Computed values

BaAuIn2Si (I4mm) was studied in DFT (PBEsol), where its density of states within about 0.2 eV of the Fermi level equals 0.349 states/eV per atom, its shear modulus (Hill average) equals 29.30 GPa, its Young's modulus (Hill average) equals 75.97 GPa, its elastic constant C11 equals 82.35 GPa, its elastic constant C12 equals 49.34 GPa and its elastic constant C13 equals 48.95 GPa.
Within r2SCAN meta-GGA, a neutral Al-on-As antisite (next to 1 Al, 1 As and 2 In) in AlAs2In (Amm2) (simulation box of 48 atoms) is found to have a density of states within about 0.4 eV of the Fermi level of 0.269 states/eV per atom.
Within r2SCAN meta-GGA, Ag substituting for Pd in Sc4PdNi3 (R-3m) (1 in 4) is found to have a substitution energy of 1.44 eV.
Within PET-OMat-S (machine-learned potential), a Ti-for-Mn substitution in L12 MnNi3 (1/8 substitution) is found to have a substitution energy of -1.14 eV.
A neutral vacancy on the Sn sublattice in GaN2SnZr4 (P-6m2) (relative to the pure elements, supercell of 32 atoms) was studied in optB88-vdW (remark: doubtful: it includes the strain energy of another functional's geometry), where its formation energy equals 1.70 eV.
Within LAK, Hf3NbO (R-3m) is found to have a density of states within about 0.4 eV of the Fermi level of 0.506 states/eV per atom.
Within WC, Cr4TaTi (F-43m) is found to have a density of states within about 0.4 eV of the Fermi level of 0.790 states/eV per atom.
A neutral Cu vacancy (site 2 of 2) in AgCu4F8 (C2/m) (26-atom cell) was studied in DFT-LDA (remark: doubtful: the average over energy may be far from the value at the Fermi level itself, and can even change the other way), where its density of states within about 0.4 eV of the Fermi level equals 0.604 states/eV per atom and its spin polarisation near the Fermi level equals -56.13 %.